Computed values

Compound & Symmetry & Method & Result \\
\hline
α-AuSe & - & r2SCAN+rVV10 & interband ε$_2$ at 0.5 eV 1.1; interband ε$_2$ at 0.75 eV 0.50; interband ε$_2$ at 1 eV 3.5; interband ε$_2$ at 1.25 eV 12; interband ε$_2$ at 1.5 eV 20; interband ε$_2$ at 2 eV 11 \\
intermetallic Pt$_{12}$InSn$_3$ & P4/mmm & DFT (r2SCAN) & interband ε$_2$ at 3 eV 17; interband ε$_2$ at 5 eV 7.6 \\
intermetallic BaAgAl & C2/m & DFT (r2SCAN) & interband ε$_2$ at 3 eV 10; interband ε$_2$ at 5 eV 3.3 \\
Mn$_2$NiCuN (manganese nickel copper nitride) & P4/mmm & DFT (r2SCAN) & interband ε$_2$ at 3 eV 13; interband ε$_2$ at 5 eV 8.5 \\
Ir2GaAl & P4/mmm & DFT (r2SCAN) & interband ε$_2$ at 3 eV 14; interband ε$_2$ at 5 eV 7.6 \\
CrNbN & P4/nmm & DFT (r2SCAN) & interband ε$_2$ at 3 eV 22; interband ε$_2$ at 5 eV 13 \\
intermetallic ScPt$_4$ & Imma & DFT (r2SCAN) & interband ε$_2$ at 0.5 eV 65; interband ε$_2$ at 0.75 eV 64; interband ε$_2$ at 1 eV 50; interband ε$_2$ at 1.25 eV 40; interband ε$_2$ at 1.5 eV 36; interband ε$_2$ at 2 eV 28 \\
Pu2TcAu & P4/mmm & DFT (r2SCAN) & interband ε$_2$ at 0.5 eV 79; interband ε$_2$ at 0.75 eV 60; interband ε$_2$ at 1 eV 43; interband ε$_2$ at 1.25 eV 40; interband ε$_2$ at 1.5 eV 35; interband ε$_2$ at 2 eV 27 \\